DFT results

the C3 Hf2 Zr1(110) surface (I4/mmm) (6.9 Å thick) was studied in DFT (LDA) (remark: doubtful: it includes the strain energy of another functional's geometry), where its surface energy equals 2.2 J/m2.
The (100) surface of NbW4 (C2/m) (13.0 Å film) was studied in DFT-r2SCAN, where its surface energy equals 3.8 J/m2.
the Co8 Fe1 Ni3(10-10) surface (P-31m) (7.4 Å thick) was studied in MEAM (force field), where its surface energy equals 2.1 J/m2.
Within DFT (LDA), the Cl6 Mn2 Pb1(11-20) surface (P-31m) (9.7 Å thick) (remark: doubtful: it includes the strain energy of another functional's geometry) is found to have a surface energy of 0.3 J/m2.
The (001) surface of Cr3Rh4 (C2/m) (11.6 Å film) was studied in DFT-HSE06 (remark: doubtful: it includes the strain energy of another functional's geometry), where its surface energy equals 2.3 J/m2.
Within DFT-HSE06, the Be2 Mg1 N2(10-11) surface (P-3m1) (6.8 Å thick) is found to have a surface energy of 1.2 J/m2.
The (100) surface of MgLaPd2Zn (I-4m2) (8.0 Å film) was studied in PET-OMat-S (machine-learned potential), where its surface energy equals 0.9 J/m2.
the Ru5 Si1 Ti4(110) surface (P4/mmm) (8.6 Å thick) was studied in PET-OMAD-S (machine-learned potential), where its surface energy equals 2.5 J/m2.
the ordered Hf0.25Ti0.75As0.5P0.5(11-20) surface (P3m1) (8.9 Å thick) was studied in PET-MAD-S 1.6 (machine-learned potential), where its surface energy equals 1.8 J/m2.
Within PET-OMat-S (machine-learned potential), the (100) surface of BaCoO3 (Cmcm) (5.7 Å film) is found to have a surface energy of 0.5 J/m2.
the Ca3 Cu1 In3 Si2(10-10) surface (P-62m) (18.7 Å thick) was studied in HSE03 (remark: doubtful: it includes the strain energy of another functional's geometry), where its surface energy equals 0.9 J/m2.
the Fe1 Ga2 Ni5(100) surface (I4/mmm) (3.7 Å thick) was studied in DFT-r2SCAN, where its surface energy equals 1.8 J/m2.
Within MS-B86bl, the Al1 Ti2(001) surface (Pnma) (12.6 Å thick) (remark: doubtful: it includes the strain energy of another functional's geometry) is found to have a surface energy of 1.9 J/m2.
The (001) surface of Sc2Pd2Ga (Immm) (11.5 Å film) was studied in PET-MAD-S 1.6 (machine-learned potential), where its surface energy equals 1.5 J/m2.
Within DFT (LDA), the Cu2 O2 S2 Sr2 Zn1(100) surface (I4/mmm) (6.0 Å thick) (remark: doubtful: it includes the strain energy of another functional's geometry) is found to have a surface energy of 1.0 J/m2.
The (001) surface of LiCaAs (P4/nmm) (13.7 Å film) was studied in LAK (remark: doubtful: it includes the strain energy of another functional's geometry), where its surface energy equals 0.6 J/m2.